crystal, space group, system, functional, remark, result
"aqueous cleavage of the Zn-O bond of Zn(OH)(H2O)2-OZn(OH)(H2O)2 (a cluster model of an oxide of In, Ga, Zn or Sn, such as IGZO or ITO) by oxalic acid", -, "explicit solvation by 3 further H2O, 1 mol dm⁻³ etchant, mechanism in which the metal first coordinates the new ligand", ωB97M-V/SMD//B3LYP-D4, "this method missed its lab check; includes the metal's uptake of water; the metal may hold too few waters; forms with a further bridge, which can be much lower, were left out", "Gibbs energy of the reactant complex relative to the separated reactants (25 °C) -73.4 kJ/mol; Gibbs energy of the first transition state relative to the separated reactants (Zn-O forms, 25 °C) -66.2 kJ/mol; Gibbs energy of the first intermediate relative to the separated reactants (with the bond whole and a new group other than water on the metal, 25 °C) -84.6 kJ/mol; Gibbs energy of the second transition state relative to the separated reactants (Zn-O forms, 25 °C) -75.5 kJ/mol; Gibbs energy of the second intermediate relative to the separated reactants (with the bond whole and a new group other than water on the metal, 25 °C) -104.2 kJ/mol; Gibbs energy of the third transition state relative to the separated reactants (Zn-O breaks, 25 °C) -75.2 kJ/mol"
K single atom + V_Se(top) in free-standing 1H-WSe2 monolayer, -, at the highest point of the minimum-energy path through the sheet, r2SCAN+rVV10, -, deformation energy of the sheet 6.33 eV
gas-phase reaction InCl2(NHiPr) → InCl2(NH2) + propene, -, -, PBE0-D3(BJ), not checked against measurements, activation enthalpy at 298 K (one step) 251.6 kJ/mol; activation entropy at 298 K and 1 bar (one step) 1 J/(mol K)
amorphous ternary oxide containing indium and zinc in a mole ratio of 1 to 3, -, "O atom (bonded to 3 In and 1 Zn; 2.54 Å from the defect) at interstitial H (charge -1; as H on metal; nearest metals Zn at 1.6 Å, Zn at 1.7 Å, In at 2.7 Å, Zn at 2.7 Å and In at 2.8 Å)", DFT (r2SCAN), "not checked against measurements; a learned potential made the glass; usually not the lowest form at this charge; without the cell's charged background, about 0.2 eV higher per unit of positive charge; with the core hole its sign may differ", initial-state O 1s binding-energy shift (relative to its element's mean in the defect-free film) 0.34 eV; initial-state O 1s binding-energy shift (relative to the same atom without the defect) -0.36 eV
indium arsenide (InAs), F-43m, "substitutional P solute on the As site at a coherent (111) twin boundary, rotation twin, q = 0", HSE06 on r2SCAN geometries, not checked against measurements, "segregation energy (on the site nearest the fault plane, negative if bound) 0.001 eV; segregation energy (on the lowest site near the fault, negative if bound) -0.001 eV"
amorphous In-Ga-Zn-O (In:Ga:Zn = 2:1:1), -, "In atom (bonded to 5 O; to 6 O without the defect; 2.20 Å from the defect) at an O vacancy (charge 0; the missing O was bonded to 2 In, 1 Ga and 1 Zn; nearest metals Ga at 1.7 Å, In at 2.0 Å, In at 2.2 Å, Zn at 2.2 Å and Zn at 3.1 Å)", DFT (r2SCAN), not checked against measurements; a learned potential made the glass; it may ionize in a larger cell; with the core hole its sign may differ, initial-state In 1s binding-energy shift (relative to its element's mean in the defect-free film) 0.71 eV; initial-state In 1s binding-energy shift (relative to the same atom without the defect) 0.43 eV
diamond cubic silicon, Fd-3m, "C–vacancy pair (Vac_Si–C_Si), net charge -2 e", DFT (r2SCAN), such values missed their lab check; the ground state's spin is unsure; one k-point can split like atoms by about 0.3 eV; the frozen core may make Si's shifts 10 to 20% too large, initial-state Si 2p binding-energy shift from the perfect crystal (one atom 5.1 Å from the defect's centre) -0.62 eV
"H2O adsorbed on silanol-terminated α-quartz SiO2(0001), 9.7 geminal Si–OH nm⁻²", -, "non-dissociative adsorption, θ = 0.70 nm⁻²", ωB97M-V//r2SCAN+rVV10, the same calculation in r2SCAN+rVV10 missed its lab check, adsorption energy (negative if bound) -0.44 eV
"SiH3N(CH3)2 on Si-terminated MnP-type RhSi(011), axes b < a < c", -, -, optB88-vdW//rev-vdW-DF2, "the same calculation in rev-vdW-DF2 missed its lab check on binding energies; some starts fell apart, so it may be short-lived", harmonic free energy of adsorption at 10 Pa (200 °C) -0.27 eV; harmonic free energy of adsorption at 10 Pa (300 °C) 0.02 eV; harmonic free energy of adsorption at 10 Pa (400 °C) 0.31 eV
the gas-phase dissociation SnF3Br → SnF2Br + F, -, -, CCSD(T)//ωB97X-D3(BJ), not checked against measurements, bond dissociation energy at 0 K 4.68 eV
Al(CH3CH(CH2)CH3)3 adsorbed on Al/Ni-terminated NiAl(110) precovered with 12.2 Al per nm², -, simulation cell of 1.64 nm² in the surface plane, rev-vdW-DF2, this method missed its lab check on clean surfaces; an adsorbed state may be short-lived, change in adsorption energy from the clean surface (positive if weaker) 0.10 eV
"Ir(111)-mediated conversion of Ir(cyclo[C(CHCH3)CHCHCHCH])(1,3-CHD)* to Ir(1,3-CHD)* and cyclo[C(CHCH3)CHCHCHCH]*", -, "chd: 1,3-cyclohexadiene", RPBE//rev-vdW-DF2, -, activation barrier from the adsorbed reactant 0.25 eV
SiHI2 adsorbed on the Si-terminated HfSi(210) surface (b < c < a), -, -, rev-vdW-DF2, this method missed its lab check; an adsorbate has partly split, "formation energy (against HI(g), SiH4(g) and H2(g)) -3.62 eV"
Mg-doped wurtzite ZnO with Mg on 4.17% of cation sites, -, "fully relaxed Zn46Mg2O48 supercell, one special quasi-random structure", DFT (r2SCAN), the same calculation in r2SCAN+rVV10 missed its lab check, optical permittivity perpendicular to c 4.22; optical permittivity along c 4.29
gaseous InEt2⁺, -, "singlet, cation of: diethylindium", ωB97X-D3(BJ), -, zero-point energy 3.557 eV
amorphous In-Ga-Zn-O (In:Ga:Zn = 10:1:1), -, "O atom (bonded to 3 In and 1 Zn; 3.58 Å from the defect) at an O vacancy (charge +2; the missing O was bonded to 3 In; nearest metals In at 2.1 Å, In at 2.3 Å, In at 2.5 Å, In at 2.9 Å and In at 3.4 Å)", LAK on r2SCAN geometries, "such values missed their lab check; a learned potential made the glass; the sign means little, as η is near 1", quadrupole coupling C_Q of ¹⁷O -2.19 MHz
non-crystalline InGaZnO4, -, "O atom (bonded to 1 In and 2 Zn; 3.72 Å from the defect) at an O vacancy holding two H (charge 0; as two H on metals; the missing O was bonded to 2 In, 1 Ga and 1 Zn; nearest metals In at 2.1 Å, Zn at 2.2 Å, Ga at 2.3 Å, In at 2.6 Å and Zn at 3.0 Å)", HSE06 on r2SCAN geometries, such values missed their lab check; a learned potential made the glass, quadrupole coupling C_Q of ¹⁷O 3.12 MHz
bare cubic TaN(100), -, "recoil ejection of N from the surface, outermost N atom with 5 N-Ta bonds to the surface, recoil along the outward surface normal, 0.77 nm² cell, 0 K", RPBE on r2SCAN geometries, not checked against measurements, frozen-atom removal energy (to take neutral N far away with every atom frozen) 7.07 eV
gas-phase dissociative ionization e⁻ + TiF4(SMe2) → TiF3(SMe2)⁺ + F + 2 e⁻, -, -, r2SCAN-D4//ωB97X-D3(BJ), not checked against measurements, thermochemical threshold energy at 0 K 12.37 eV
gaseous OH, -, name: hydroxyl radical, binary-encounter-Bethe (BEB) theory on Hartree-Fock orbitals with an ωB97M-V threshold, not checked against measurements, "electron-impact ionization rate coefficient (Maxwellian electrons, kT = 2 eV) 7.7e-18 m³/s; electron-impact ionization rate coefficient (Maxwellian electrons, kT = 3 eV) 1.1e-16 m³/s; electron-impact ionization rate coefficient (Maxwellian electrons, kT = 5 eV) 1.1e-15 m³/s; electron-impact ionization rate coefficient (Maxwellian electrons, kT = 10 eV) 8.4e-15 m³/s"
"AlN(10-10), with one OH on each top Al and one H on each top N, after adsorbing 8.6 HF per nm²", -, "removal of one surface atom as NH3(g), lateral cell area of 0.93 nm²", rev-vdW-DF2//r2SCAN+rVV10, "not checked against measurements; a rebuilt layer, which a real surface needn't reach; an upper bound; the starting surface has a lower form", "removal energy (at the easiest site found, with any ligands taken from the surface) 0.45 eV"
clean silicon (001) 2×1 surface with one phosphorus atom just beneath the site, -, "reaction BH3(g) → BH2* + H* (dissociative adsorption) at the two atoms of one dimer (bare Si and bare Si), 2.36 nm² slab cell", RPBE//r2SCAN+rVV10, r2SCAN+rVV10 missed its lab check on barriers; a higher saddle may lie on the way; the saddle covers only a later part of the step, activation barrier (from the start of the path) 0.06 eV; transition-state energy (relative to the separated reactants) -1.51 eV; reverse barrier 0.09 eV
crystalline InGaZnO4 (R3m) at a substitutional F doping level of 1.4×10²¹/cm³ (O-site fraction 2.78%), -, "crystal with Ga and Zn in separate layers, periodic array of neutral dopants, site beside 1 Ga and 3 Zn, at the undoped r2SCAN lattice, site symmetry m, no spin-orbit coupling", HSE06 on r2SCAN geometries, "this method missed its lab check; another form is close in energy, and other methods may prefer it", calculated change in the band gap on doping (between the host-like band edges) -0.101 eV
a-Si3N4 slab terminated by NH2 (4.3 nm⁻²) and NH (4.3 nm⁻²), -, "reaction MoOF4 → MoOF3* + F*, lateral cell area: 1.16 nm²", rev-vdW-DF2//r2SCAN+rVV10, r2SCAN+rVV10 missed its lab check on barriers; its edge-sharing tetrahedra may be unusually reactive; one patch of a glass that a learned potential made; the slab has a lower form, transition-state energy (relative to the separated reactants) -0.27 eV
T-phase (P42/nmc) Hf0.5Zr0.5O2 (110) film with 2 layers of metal ions and vacuum on both sides, -, "Miller indices refer to a 3.6 × 3.6 × 5.2 Å cell, alternating Hf and Zr planes, clean surfaces, symmetry-constrained", r2SCAN+rVV10, not checked against measurements; keeps its phase only while its symmetry is held; the k-mesh can miss a band edge, "electron affinity (from the bulk band edge, mean of both faces) 3.93 eV"
h-BN, -, Cu on B's site, r2SCAN+rVV10, the spin is unsure, "local moment on the Cu atom (charge -1, in its PAW sphere) 0.47 μB"
Cu, Fm-3m, "cleavage through a sheet of Pd on Cu sites in the (111) plane, 4.52 Pd per nm² or 1 per 4 primitive cells of the plane, neutral cell, cut between atomic planes 2.06 Å apart, with Pd in the crystal before cleaving", DFT (r2SCAN), -, Bader charge of Pd -0.42 e; shortest Pd-Cu distance 2.527 Å; expansion normal to the sheet 0.10 Å
decomposition of adsorbed cyclo[CH(SiH)CHCHCHCH] to adsorbed cyclo[CH(Si)CHCHCHCH] and adsorbed H on Si-terminated IrSi(011) (cell axes b < a < c), -, -, harmonic transition-state theory on r2SCAN+rVV10//rev-vdW-DF2, the same calculation in rev-vdW-DF2 missed its lab check on barriers, "log10 of the forward rate constant in s⁻¹ (200 °C) 9.5; log10 of the forward rate constant in s⁻¹ (300 °C) 10.2; log10 of the forward rate constant in s⁻¹ (400 °C) 10.7; log10 of the backward rate constant in s⁻¹ (300 °C, per site at unit coverages) 11.8"
β-gallium oxide, C2/m, "Li-for-Ga substitution (Li_Ga), at the Ga site with 6 O neighbors (average distance 2.00 Å), spin moment 1 μB in the -1 charge state and 0 μB in the -2 charge state, with the -1 charge state in a metastable structure", HISS, this method missed its lab check, transition level above valence band (-1/-2) 1.94 eV; transition level below conduction band (-1/-2) 3.45 eV
clean (111) facet of Pt, -, "MoO2Cl2 adsorbed on a full inhibitor layer of aniline (bound by aniline → aniline*; 1.8 per nm²), 10 Pa gas pressure, 1.67 nm² cell", transition-state theory on r2SCAN+rVV10, not checked against measurements; with estimated vibrations, "log10 of the equilibrium fractional coverage by the intact molecule, ignoring reactions (400 °C) -2.6"
glassy MgSiO3, -, "reaction Si-O + H2O → Si-OH + H-O of one molecule with one Si-O bond, at one 1.62 Å bond picked as typical, with the attacked Si bonded to 4 O, and the leaving O to 1 Si and 2 Mg at angles of 98° and 130° to the bond, with the molecule beside it, before it reacts", r2SCAN+rVV10, a learned potential made the glass; other bonds change too, Bader charge of the attacked Si 3.23 e; Bader charge of the leaving O -1.62 e; Bader charge of the molecule's O -1.39 e; Bader charge of the transferred H 0.66 e
gas-phase reaction NiCp2 → NiCp + Cp, -, -, a collision-limit estimate on r2SCAN-D4//PBE0-D3(BJ) with Lindemann falloff, not checked against measurements, "log10 of an upper bound on the rate constant in s⁻¹ (300 °C, in 100 Pa of N2) -13.5"